Computed values

Task: estimate the DFT (PBE) result for Sn2Si2SO7 (Cm) (remark: doubtful).
Answer: hole mass (harmonic mean over directions) 1.049 m_e

Task: estimate the mBJ result for tetragonal TiPbO3 (P4mm) (+0.8% isotropic strain within the (110) plane).
Answer: hole mass (harmonic mean over directions) 0.595 m_e

Q: What does DFT (PBEsol) give for an isolated sheet of ScTeCl (uniaxially strained by -2% along a shortest lattice vector)?
A: The hole mass (harmonic mean over directions) is 1.396 m_e, the energy relative to the unstrained cell is 0.692 meV/atom and the uniaxial stress, positive in tension is -0.236 N/m.

Q: What does GLLB-SC give for an isolated sheet of Sn2Ge2Se5S3 (biaxially strained in plane by +1.2%)?
A: The hole mass (harmonic mean over directions) is 0.396 m_e.

Q: What does DFT (PBEsol) give for MnTe (Cmc21) (remark: doubtful)?
A: The hole mass (harmonic mean over directions) is 0.756 m_e.
In experiments on MnTe (hexagonal, P63/mmc), the hole mass is 0.35 m_e (single crystal, 2.5e+17 carriers per cm³, 100 K, p-type, from thermopower and resistivity).

Task: estimate the r2SCAN meta-GGA result for GeSi5N8 (I-4) (biaxially strained by +4.5% in the (100) plane, cell otherwise fixed) (remark: doubtful).
Answer: hole mass (harmonic mean over directions) 1.430 m_e

Task: estimate the revPBE+D3(BJ) result for Ga2AlIn3N6 (P31m) (ε_[0001] = +3%, uniaxial).
Answer: hole mass (harmonic mean over directions) 0.220 m_e

Task: estimate the DFT (PBEsol) result for Zr2Li4SiGeO10 (P-4m2) (remark: doubtful).
Answer: hole mass (harmonic mean over directions) 1.304 m_e

Q: What does r2SCAN meta-GGA give for Nb2TaK3O9 (Amm2) (remark: doubtful)?
A: The hole mass (harmonic mean over directions) is 1.507 m_e.

Task: estimate the TPSS result for CaSrSn2O6 (P4/mmm) (at 6 GPa) (remark: doubtful).
Answer: hole mass (harmonic mean over directions) 0.984 m_e

Task: estimate the DFT-LDA result for Sn3S4Se2 (P-3m1) (-0.75% isotropic strain within the (0001) plane).
Answer: hole mass (harmonic mean over directions) 0.565 m_e

Q: What does AM05 give for ScAl2N3 (P3m1)?
A: The hole mass (harmonic mean over directions) is 1.887 m_e.

Task: estimate the optB86b-vdW result for Hg3Mg2S4Se (R3m).
Answer: hole mass (harmonic mean over directions) 0.165 m_e

Q: What does r2SCAN meta-GGA give for SiGe5N8 (Pm) (+1.5% biaxial strain in the (001) plane) (remark: doubtful)?
A: The hole mass (harmonic mean over directions) is 1.477 m_e.

Q: What does DFT (PBE) give for Y2ScInN4 (Pmmm) (+6.75% shear strain between [100] and [010])?
A: The hole mass (harmonic mean over directions) is 0.323 m_e, the energy relative to the unstrained cell is 24.16 meV/atom and the shear stress is 8.408 GPa.

Task: estimate the PBE+D3 result for InAlN2 (R3m).
Answer: hole mass (harmonic mean over directions) 0.315 m_e

Task: estimate the DFT (PBEsol) result for Cs2NiO2 (I4/mmm) (-2.4% biaxial strain in the (001) plane, other dimensions held) (remark: doubtful).
Answer: hole mass (harmonic mean over directions) 2.408 m_e

Task: estimate the GFN1-xTB (tight binding) result for an isolated sheet of MoWSe4.
Answer: hole mass (harmonic mean over directions) 0.958 m_e

Task: estimate the GLLB-SC result for AlGaO3 (P21) (uniaxial [100] strain of +1.5%, laterally clamped) (remark: doubtful).
Answer: hole mass (harmonic mean over directions) 6.057 m_e

Q: What does DFT (PBEsol) give for Zn2MgBe2O5 (Cm) (-1.5% isotropic strain within the (001) plane) (remark: doubtful)?
A: The hole mass (harmonic mean over directions) is 1.619 m_e.

Task: estimate the PBEsol+D3(BJ) result for β-MgCl2 (+1.5% isotropic strain within the (0001) plane).
Answer: hole mass (harmonic mean over directions) 0.940 m_e, energy relative to the unstrained cell 2.629 meV/atom and mean in-plane stress, positive in tension 1.246 GPa

Q: What does PBE+D3 give for Sn2SSe3 (P-3m1) (-0.5% isotropic strain within the (0001) plane)?
A: The hole mass (harmonic mean over directions) is 0.604 m_e, the energy relative to the unstrained cell is 0.469 meV/atom and the mean in-plane stress, positive in tension is -0.582 GPa.

Task: estimate the DFT (PBE) result for AlLaS3 (I-4m2) (remark: doubtful).
Answer: hole mass (harmonic mean over directions) 1.487 m_e

Task: estimate the r2SCAN meta-GGA result for PtZrS2Se2 (P2/m).
Answer: hole mass (harmonic mean over directions) 0.477 m_e

Task: estimate the DFT (PBE) result for SnSi5C6 (P3m1) (-0.8% isotropic strain within the (0001) plane).
Answer: hole mass (harmonic mean over directions) 0.614 m_e, energy relative to the unstrained cell 2.365 meV/atom and mean in-plane stress, positive in tension -4.135 GPa

Task: estimate the PBEsol+D3(BJ) result for Al4PAs3 (Pmm2) (+2% isotropic strain within the (001) plane).
Answer: hole mass (harmonic mean over directions) 0.257 m_e, energy relative to the unstrained cell 5.827 meV/atom and mean in-plane stress, positive in tension 2.121 GPa

Task: estimate the DFT (PBE) result for spinel MgGa2O4 (Fd-3m) (-3% biaxial strain in the (001) plane, other dimensions held).
Answer: hole mass (harmonic mean over directions) 1.418 m_e, energy relative to the unstrained cell 22.73 meV/atom and mean in-plane stress, positive in tension -11.85 GPa

Task: estimate the r2SCAN meta-GGA result for Al2Ga3N5 (I-4m2).
Answer: hole mass (harmonic mean over directions) 0.538 m_e

Task: estimate the optB88-vdW result for Ga3InSe3S (P3m1).
Answer: hole mass (harmonic mean over directions) 0.217 m_e

Task: estimate the r2SCAN meta-GGA result for WHfO5 (Pmn21) (+1% isotropic strain within the (100) plane) (remark: doubtful).
Answer: hole mass (harmonic mean over directions) 1.801 m_e

Q: What does rev-vdW-DF2 give for HfAl2PbO6 (P4/mmm) (in the BaAl2HfO6 lattice)?
A: The hole mass (harmonic mean over directions) is 2.184 m_e.

Task: estimate the r2SCAN meta-GGA result for NaLuSSe (I41md).
Answer: hole mass (harmonic mean over directions) 0.539 m_e